Compound & Symmetry & Method & Bandgap pressure coefficient αP [meV/GPa] & Calculated derivative of the band gap with respect to ln V [eV] & Calculated derivative of the smallest direct gap with respect to ln V [eV] & Hydrostatic bulk modulus [GPa] \\
\hline
Ca2NBr & R-3m & r2SCAN meta-GGA & -27.7 & 1.68 & 1.68 & 60.8 \\